Formula; Space group; Case; Method; Remark; γ_surf [J/m^2]
F8 Ni1 Pd2(100) slab; No. 12; 13.4 Å film; PBEsol; not the ground state; 0.77